A neutral missing silver atom (v<sub>Ag</sub>) (6-fold site) in Ag<sub>5</sub>Sr [#216] (24-atom simulation cell, Ag-rich chemical potentials) was studied in DFT-HSE06 (remark: doubtful: it includes the strain energy of another functional's geometry), where its defect formation energy equals 0.49 eV.

Within DFT-PBEsol, Pt substituting for Ag (site 3 of 4) in Ag2TeS [P1] (1 in 16) is found to have an a of 5.887 Å, a b-axis length of 6.057 Å, a unit-cell edge length c of 6.100 Å, an avg. dopant–NN distance of 2.319 Å and a relative change in volume per atom of -0.271 %.